Calculated properties

Crystal & Symmetry & Case & Method & Ionization potential [eV] \\
\hline
MgZn3S4 & Pm & (001) surface, ending in ZnS over ZnS and MgS, from the bulk band edges & HSE06 & 6.89 \\
trigonal BaCa2Sb2(10-11) & #164 & Ca-terminated, with Sb beneath, from the bulk band edges & HSE06 & 3.71 \\
tetragonal Ca6MoO8(110) & #139 & O-terminated, with Ca4O2 beneath, from the bulk band edges & HSE06 & 2.88 \\
tetragonal MnV2O4(001) & #88 & terminated by half a layer of Mn, with 2 O beneath, from the bulk band edges & r2SCAN+U & 4.12 \\
CuZn2(AsO4)2 & P-1 & (11-1) surface, ending in O over O and ZnO, from the bulk band edges & r2SCAN & 8.42 \\
monoclinic SrLaO2(O2) & #8 & (110) face, O-terminated, with O and Sr beneath, from the bulk band edges & r2SCAN & 4.94 \\
orthorhombic Th2O(PO4)2(001) & #64 & O-terminated, with P beneath, from the bulk band edges & r2SCAN & 9.14 \\
orthorhombic YB3O6(010) & #72 & B-terminated, with O beneath, from the bulk band edges & r2SCAN & 7.67 \\
Cd4Al6O12Te & I-43m & (100) surface, ending in half a plane of Al over 2 Cd, from the bulk band edges & HSE06 & 8.25 \\
orthorhombic Ru2Ge3(100) & - & Ge-terminated, with 2 Ru beneath, from the bulk band edges & r2SCAN & 4.64 \\
hexagonal Sr6GaN5(10-11) & #193 & GaN-terminated, with Sr beneath, from the bulk band edges & HSE06 & 3.10 \\
juangodoyite Na2Cu(CO3)2(001) & #14 & NaO-terminated, with CO beneath, from the bulk band edges & r2SCAN & 5.89 \\
pyrite-type ZnSe2(110) & - & Se-terminated, with Zn2Se2 beneath, from the bulk band edges & r2SCAN & 5.20 \\
Mg6Se5S & C2/m & (131) surface, ending in Mg6Se5S over Mg6Se5S, from the bulk band edges & HSE06 & 5.57 \\
rhombohedral Ba6Ni5O15(10-11) & #155 & O-terminated, with BaNi beneath, from the bulk band edges & HSE06 & 4.85 \\
tetragonal AgMg2InSe4(110) & #121 & AgInSe2-terminated, with Mg2Se2 beneath, from the bulk band edges & r2SCAN+rVV10 & 6.17 \\
tetragonal Ca2NiN2(001) & #139 & Ca-terminated, with N beneath, from the bulk band edges & r2SCAN & 2.75 \\
monoclinic Ba2ZnSi2O7(001) & #15 & O-terminated, with Ba and SiO beneath, from the bulk band edges & HSE06 & 7.10 \\
thoreaulite (SnTa2O6) & - & (110) face, terminated by half a layer of O, with Ta, 2 O, Sn, O, O and O beneath, from the bulk band edges & r2SCAN & 5.79 \\
Be2C & Fm-3m & (111) surface, ending in Be over C, from the bulk band edges & HSE06 & 3.68 \\
orthorhombic ZnSb & Pbca & (100) surface, ending in Sb over Zn, from the bulk band edges & r2SCAN & 4.61 \\
orthorhombic Ca2Nb2O7(010) & #36 & O-terminated, with Ca and O beneath, from the bulk band edges & r2SCAN & 6.97 \\
triclinic ordered AgCd0.5Zn1.5GaS4(001) & #1 & AgGaS2-terminated, with S beneath, from the bulk band edges & HSE06 & 6.57 \\
eulytite-type Bi4Ge3O12(100) & - & terminated by half a layer of Bi, with O (out of GeO4), half a layer of O, half a layer of Ge, 2 O, half a layer of O, 2 Bi, GeO3 (out of GeO4), half a layer of Bi and 2 O beneath, from the bulk band edges & r2SCAN & 5.91 \\